DFT results

| formula | symmetry | case | theory | remark | result |
|---|---|---|---|---|---|
| wurtzite gallium mononitride | P6$_{3}$mc | H interstitial neighboring a substitutional Sn impurity at the Ga site, charge 0, Cs symmetry, local vibrational mode: the 2nd highest of 3 | PBEsol at r²SCAN's lattice | - | harmonic wavenumber (72-site cell, one k-point) 1261 cm-1 |
| surface reaction Al(CH$_{3}$CH(CH$_{3}$)O)I(ads) → AlI(ads) + CH$_{3}$CH(CH$_{3}$)O(ads) on Al-terminated γ-TiAl(110) | - | - | harmonic transition-state theory on r²SCAN+rVV10//rev-vdW-DF2 | the same calculation in rev-vdW-DF2 missed its lab check on barriers; the slab's lower magnetic state isn't used | log10 of the forward rate constant in s⁻¹ (200 °C) 4.5; log10 of the forward rate constant in s⁻¹ (300 °C) 5.9; log10 of the forward rate constant in s⁻¹ (400 °C) 6.9; log10 of the backward rate constant in s⁻¹ (300 °C, per site at unit coverages) 8.9 |
| zinc-blende GaAs | F-43m | interstitial Si, charge +2, no free-carrier scattering, 1e20 defects/cm³ | HSE06 (partly with r²SCAN force constants) + T-matrix and Boltzmann transport | the same calculation in r2SCAN missed its lab check on dopants that give free carriers; the defect's scattering is probably a little low; from a small supercell, whose images affect the defect strongly | mean phonon-defect scattering rate (0.5 THz) 0.0082 ns⁻¹; mean phonon-defect scattering rate (1 THz) 0.18 ns⁻¹; mean phonon-defect scattering rate (1.5 THz) 2.2 ns⁻¹; mean phonon-defect scattering rate (2 THz) 29 ns⁻¹; mean phonon-defect scattering rate (3 THz) 74 ns⁻¹; mean phonon-defect scattering rate (4 THz) 270 ns⁻¹ |
| a free-standing (001) film of 6 cation layers cut from anatase (I41/amd) TiO2 | - | 2×2 cell, with 6 HF taken up on each face per 57 Å² cell | LDA on r²SCAN+rVV10 geometries | not checked against measurements; some molecules are loosely bound and turn easily; sensitive to the arrangement of H | magnitude of the difference between its faces' vacuum levels 0.00 eV |
| amorphous SiO$_{2}$ surface carrying 4.1 × 10¹⁴ OH/cm² | - | band of the rock of CH3 bonded to N (mixed with the bend of OH bonded to Si; the 2nd highest in wavenumber of 4 such; one mode per cell) at the reacting site after the step O-H* + O-Hf(C5H5)(NMe2)2* → (O)2Hf(C5H5)(NMe2)* + HNMe2 (earlier: HfCp(NMe2)3 binds at O-H and loses NMe2 as HNMe2), 1.5 nm² surface cell | DFT (PBEsol) | such values missed their lab check in r2SCAN+rVV10; one small patch, and a learned potential made the glass; the product may have lower forms | harmonic wavenumber 1108 cm-1 |
| periodic stack of TiO$_{2}$ and SnO$_{2}$ (100) layers sharing one rutile lattice | - | 3/3 cation-layer sequence, zero stress, sp. gr. P2 | DFT (PBEsol) | not checked against measurements | lowest zone-center optical phonon (36-atom cell, no LO-TO splitting) 85 cm-1; highest zone-center optical phonon (36-atom cell, no LO-TO splitting) 802 cm-1 |
| Co(EtCp)2 adsorbed on bare Cu(111) | - | non-dissociative adsorption, θ = 0.67 nm⁻² | rev-vdW-DF2 | the same calculation in r2SCAN+rVV10 missed its lab check | adsorption energy (negative if bound) -1.55 eV |
| polar orthorhombic zirconium(IV) oxide | - | substitutional Ni impurity at the Zr site | HSE06 hybrid DFT | a charge may not be stable; a further charge may be stable; this method missed its lab check | lowest stable charge -4 e |
| α-Al$_{2}$O$_{3}$(0001) (initially bare) at a coverage of 7.3 HBr/nm² | - | removal of one surface atom as H2O(g), 1.37 nm² supercell | RPBE//r²SCAN+rVV10 | not checked against measurements; a rebuilt layer, which a real surface needn't reach; an upper bound | removal energy (at the easiest site found, with any ligands taken from the surface) 1.33 eV |
| amorphous gallium zinc oxide with an atomic Ga:Zn ratio of 1:1 | - | O atom (neighbours Ga at 1.90 Å (which has 4 O), Ga at 1.96 Å (4 O), Zn at 1.99 Å (3 O), Zn at 2.19 Å (4 O); 2.9 Å from the defect) at an O vacancy holding one H (charge 0; as H on metal; the missing O was bonded to 1 Ga and 2 Zn; nearest metals Ga at 1.6 Å, Zn at 1.7 Å, Zn at 2.3 Å, Ga at 3.2 Å and Ga at 3.4 Å) | LAK on r²SCAN geometries | a learned potential made the glass; this form is never the stable one in HSE06 | net s spin on the atom (in its PAW sphere) 0.004 electrons; net p spin on the atom (in its PAW sphere) 0.044 electrons |
| the Σ3 (331)/(5 5 11)[1-10] asymmetric tilt grain boundary in fcc Ir | - | - | r2SCAN meta-GGA | this method missed its lab check | grain boundary energy 0.857 J/m²; excess volume per area 0.17 Å |
| gaseous V(iPr)Cl3 | - | - | PBE0-D3(BJ) | - | V-C distance (centre to ligand) 1.973 Å; shortest V-Cl distance (centre to ligand) 2.140 Å; longest V-Cl distance (centre to ligand) 2.157 Å; intrinsic atomic orbital charge on the central V 1.19 e; Bader charge on the central V 1.78 e |
| CH$_{3}$N(CH$_{3}$)NH* dissociation into N(CH$_{3}$)$_{2}$* + NH* on the nitrogen-terminated (10-11) surface of ε-TaN | - | - | optB88-vdW//rev-vdW-DF2 | the same calculation in rev-vdW-DF2 missed its lab check | activation barrier from the adsorbed reactant 0.23 eV |
| In-Ga-Zn oxide (amorphous, 3:1:2 metal atomic ratio) | - | O atom (bonded to 3 In; to 3 In and 1 Ga without the defect; 2.21 Å from the defect) at an O vacancy (charge +2; the missing O was bonded to 4 In; nearest metals In at 2.0 Å, In at 2.3 Å, In at 2.4 Å, In at 2.4 Å and Ga at 3.3 Å) | HSE06 on r²SCAN geometries | such values missed their lab check; a learned potential made the glass; includes a lasting rearrangement of the glass | quadrupole coupling C_Q of ¹⁷O 4.57 MHz |
| dissociative electron attachment to gas-phase B(CF$_{3}$)Cl$_{2}$ producing BCl$_{2}$⁻ and CF$_{3}$ | - | - | PBE0-D3(BJ)//ωB97X-D3(BJ) | not checked against measurements | thermochemical threshold energy at 0 K 2.92 eV |
| InGaZnO$_{4}$ (amorphous) | - | Zn atom (bonded to 4 O; 3.64 Å from the defect) at interstitial H (charge -1; as a hydroxyl; nearest metals In at 2.5 Å, Ga at 2.6 Å, Ga at 2.7 Å, In at 2.8 Å and Ga at 2.9 Å) | LAK on r²SCAN geometries | such values missed their lab check; a learned potential made the glass; metals trap two of the electrons, and in HSE06 such forms are almost never as stable as charge +1 | quadrupole coupling C_Q of ⁶⁷Zn -22.6 MHz |
| single Ru adatom on the Ta(100) surface | - | - | RPBE | the same calculation in r2SCAN+rVV10 missed its lab check on barriers | hopping diffusion barrier in the easiest direction 1.869 eV; barrier for exchange with a surface atom 2.223 eV |
| F at the hcp Ru Σ7 (21-30)[0001] symmetric tilt GB | - | areal solute density 1/0.61 nm⁻² | r2SCAN meta-GGA | this method missed its lab check | segregation energy from a substitutional site in bulk Ru (negative if bound) (most stable site) -2.15 eV |
| ruthenium monoaluminide | Pm-3m | free-standing (111) slab, 0.78 nm thick,, thickness 9 atomic layers, two Al-terminated surfaces, plus an ordered top-side H adlayer, areal density 6.5 at./nm², T = 300 K, I ∥ [1-21] | RPBE on rescaled r²SCAN geometries | not checked against measurements | ballistic conductance per width 5.82 G₀/nm; ballistic conductance per cross-sectional area 0.574 ×10¹⁵ S/m²; ratio to the bulk's ballistic conductance per area 0.431; ratio to the bulk's conductivity (at the same constant relaxation time) 0.252; ratio to the clean film's ballistic conductance (along the same crystal direction) 1.11 |
| amorphous gallium zinc oxide with an atomic Ga:Zn ratio of 1:2 | - | Zn atom (neighbours O at 1.95, 1.95, 1.97 and 2.02 Å; nearest metal Zn at 2.77 Å; 4.14 Å from the defect) at an O vacancy (charge +1; the missing O was bonded to 1 Ga and 2 Zn; nearest metals Ga at 1.7 Å, Zn at 1.9 Å, Zn at 2.3 Å, Ga at 3.0 Å and Ga at 3.5 Å) | HSE06 on r²SCAN geometries | a learned potential made the glass; this form is never the stable one in HSE06 | net s spin on the atom (in its PAW sphere) 0.001 electrons; net p spin on the atom (in its PAW sphere) 0.000 electrons; net d spin on the atom (in its PAW sphere) 0.001 electrons |
| Rh(CH$_{3}$CH(CH$_{2}$)CH$_{3}$)F$_{2}$* → RhF$_{2}$* + CH$_{3}$CH(CH$_{2}$)CH$_{3}$* on the Al/Rh-terminated RhAl(110) surface | - | - | harmonic transition-state theory on rev-vdW-DF2 | this method missed its lab check on barriers; no saddle, as the path falls straight to the products | log10 of the forward rate constant in s⁻¹ (200 °C) 2.9; log10 of the forward rate constant in s⁻¹ (300 °C) 4.6; log10 of the forward rate constant in s⁻¹ (400 °C) 5.7; log10 of the backward rate constant in s⁻¹ (300 °C, per site at unit coverages) 7.2 |
| cobalt disilicide | - | close-packed B-type step (triangular microfacet) on the (111) surface, fluorite structure, unreconstructed, full Si-Co-Si trilayer termination, stoichiometric single-layer step on vicinal (110), terrace width 4.3 Å, most stable edge in PBEsol at midpoint chemical potentials, lowest-coordinated edge atom 6-fold Co | r²SCAN+rVV10 on rescaled PBEsol geometries | such dipoles came out smaller than the few measured ones | step dipole moment per period (positive if it lowers the work function) 0.127 D |
| zinc blende cadmium monosulfide | F-43m | substitutional Mo impurity at the Cd site | DD-RSH-CAM | - | emission width at 300 K (hole capture at charge +1) 0.46 eV |
| solution-phase equilibrium [In(C$_{3}$H$_{2}$O$_{4}$)(H$_{2}$O)$_{4}$]⁺ ⇄ [In(C$_{3}$H$_{2}$O$_{4}$)(OH)(H$_{2}$O)$_{3}$] + H⁺ (solvent: water) | - | ligand, in any protonation state: malonate | PBE0-D3(BJ)/SMD//B3LYP-D4 with 12 explicit outer waters | the same calculation in ωB97M-V/SMD missed its lab check; the method's mean absolute error on like measurements is 2.2 log units | pKa at 25 °C 3.3 |
| wurtzite-structure AlN with 8.33% of its cation sites occupied by La | - | (0001) film with ε$_{xx}$ = ε$_{yy}$ = +1% in the film plane, one Al$_{44}$La$_{4}$N$_{48}$ SQS supercell, all dipoles reversed together via the layered hexagonal structure | r²SCAN+rVV10 | not checked against measurements | switching barrier 383.8 meV per formula unit; energy of the reversed state relative to the start, with the dopants left in place 1.1 meV per formula unit; spontaneous polarization (half the charge switched along c) 122.6 μC/cm² |
| zinc blende Si$_{0.5}$Ge$_{0.5}$ | F-43m | Co interstitial, atomically ordered alloy, minimum-energy site along the migration pathway | HSE06 hybrid DFT | a rival form or path lies close; not checked against measurements | isotropic principal value of the elastic dipole (positive if it expands the crystal) (charge +1, Fermi level at the valence band top) 3.1 eV |
| In_Sn point defect in suspended monolayer 1T-SnS$_{2}$ | - | - | dielectric-dependent range-separated hybrid r²SCAN | such values missed their lab check | transition level above valence band (+1/-1) 1.38 eV; transition level below conduction band (+1/-1) 2.21 eV; transition level relative to the vacuum level (+1/-1) -6.65 eV |
| gas-phase dissociation BMe(OH)⁺ → BMe + OH⁺ | - | - | ωB97M-V//ωB97X-D3(BJ) | not checked against measurements | dissociation energy at 0 K 12.02 eV |
| pristine (0001) facet of Co | - | ordered monolayer of the amine C4H11N (R-NH2 → RNH2*, R = butyl), molecules packed at 5.44 per nm², 2 to a cell | rev-vdW-DF2 | this kind of calculation missed its lab check; such tilts were far too large | mean tilt of the tails from the surface normal 18.5 degrees |
| free pair of neutral chlorine and arsenic atoms | - | positive sign corresponds to δ+ on As, lowest electronic state obtained | scalar-relativistic r²SCAN | - | dipole moment (1.1 Å apart) -2.15 D; dipole moment (1.2 Å apart) -2.23 D; dipole moment (1.3 Å apart) -2.18 D; dipole moment (1.4 Å apart) -2.02 D; dipole moment (1.5 Å apart) -1.76 D; dipole moment (1.6 Å apart) -1.41 D |
| free pair of neutral sodium and arsenic atoms | - | pair energy minus the sum of the isolated-atom energies, lowest state found | scalar-relativistic r²SCAN | not checked against measurements | interaction energy (0.5 Å apart) 734.3 eV; interaction energy (0.6 Å apart) 432.7 eV; interaction energy (0.7 Å apart) 258.6 eV; interaction energy (0.8 Å apart) 153.5 eV; interaction energy (0.9 Å apart) 93.07 eV; interaction energy (1 Å apart) 58.40 eV |
| reaction of HF$_{2}$⁻(aq) with the low-k SiOCH model cluster Si(CH$_{3}$)(OH)$_{2}$-OSi(OH)$_{3}$ that cleaves the Si–O bond | - | 3 added explicit waters, c(etchant) = 1 mol/L, along the associative path | ωB97M-V/SMD//B3LYP-D4 | this method missed its lab check | gas-phase electronic part of the Gibbs energy barrier at 25 °C -111.2 kJ/mol; continuum solvation part of the Gibbs energy barrier at 25 °C 79.9 kJ/mol; zero-point part of the Gibbs energy barrier at 25 °C 15.4 kJ/mol; thermal enthalpy part of the Gibbs energy barrier at 25 °C -5.9 kJ/mol; entropic (-TΔS) part of the Gibbs energy barrier at 25 °C 66.8 kJ/mol |